Simulation summary

Q: What does r2SCAN give for YFe4Sb12 [Im-3, #204]?
A: The volume is 22.6 Å³ per atom.

Q: What does r2SCAN+rVV10 give for Cs2YP2S7 [C2, #5]?
A: The field gradient Vzz (Y) is -5.58 ×10²¹ V/m² and the field gradient's asymmetry (Y) is 0.35.

Task: estimate the r2SCAN result for Pd6SnBi [P4/mmm, #123].
Answer: reflectance (450 nm) 64 %, reflectance (550 nm) 66 %, reflectance (633 nm) 67 % and reflectance (650 nm) 67 %

Q: What does r2SCAN+rVV10 give for Na2CaMgSb2 [Pmc21, #26]?
A: The mean Bader charge (Na) is 0.81 e, the mean Bader charge (Ca) is 1.40 e, the mean Bader charge (Mg) is 1.51 e and the mean Bader charge (Sb) is -2.26 e.

Task: estimate the r2SCAN result for PtAg4 [R-3m, #166].
Answer: colour CIELAB (L*) 87, colour CIELAB (a*) 3, colour CIELAB (b*) 9 and colour CIELAB (C*) 10

Task: estimate the r2SCAN result for Mn4Ni15Zn [P4/mmm, #123].
Answer: mean Bader basin volume (Mn) 10.0 Å³, mean Bader basin volume (Ni) 11.5 Å³ and mean Bader basin volume (Zn) 10.4 Å³

Q: What does r2SCAN give for Na4Lu(CO3)3F [Cc]?
A: The mean electron effective mass is 0.73 electron masses.

Task: estimate the r2SCAN result for Y3Co6Ga2 [Im-3m, #229].
Answer: field gradient Vzz (Ga) 3.91 ×10²¹ V/m², field gradient's asymmetry (Ga) 0.00, quadrupole coupling size (Ga) 16.2 MHz and highest NQR line (Ga) 8.09 MHz

Task: estimate the r2SCAN+SOC result for CsTlMnCl4 [P21/m, #11].
Answer: magnetic anisotropy constant 0.0056 MJ/m³ and magnetic anisotropy energy 0.0075 meV per magnetic atom

Q: What does HSE06 give for NaAg3F6 [Amm2, #38]?
A: The sizes of the largest moments within atomic spheres (Ag) is 0.56 μB and the sizes of the largest moments within atomic spheres (F) is 0.17 μB.

Q: What does r2SCAN+rVV10 give for C16H24Cl6N2Pt [P-1]?
A: The mean Bader charge (N) is -1.35 e, the mean Bader charge (H) is 0.11 e, the mean Bader charge (Pt) is 1.10 e, the mean Bader charge (C) is 0.11 e and the mean Bader charge (Cl) is -0.46 e.

Task: estimate the r2SCAN result for Sc2ZrAg [P4/mmm, #123].
Answer: volume 21.9 Å³ per atom

Task: estimate the r2SCAN+U result for Li4Fe2WTeO12 [P1].
Answer: sizes of spin moments (with spin-orbit coupling, Fe) 3.36 μB

Q: What does r2SCAN give for Y2Sn3 [P-1, #2]?
A: The calculated band gap is 0.00 eV.

Task: estimate the r2SCAN result for Y(IO3)3 [P21/c, #14].
Answer: elastic constant (C46) 0.0 GPa

Task: estimate the r2SCAN result for LaNi2Al9 [P6/mmm].
Answer: unscreened plasma energy of free electrons 4.60 eV, least unscreened plasma energy over polarisations 4.54 eV, lowest plasmon 14.80 eV, plasmonic quality −ε1/ε2 at 633 nm 0.22, sunlight absorbed by an opaque piece 34 % and daylight through a 10 nm film 15 %